First-principles data

Crystal; Space group; Method; Result
LiCd2InS4; Cm; r2SCAN+rVV10; calculated lowest direct bandgap 1.74 eV
rhombohedral Ga3ScS6; No. 146; HSE06; "calculated lowest direct bandgap 2.21 eV; calculated Eg (with SOC) 1.97 eV"